Computed values

gas-phase dissociation TiCp2Me2⁺ → TiCp2Me + CH3⁺ by ωB97M-V//ωB97X-D3(BJ) (remark: not checked against measurements) -> energy of dissociation at 0 K 3.77 eV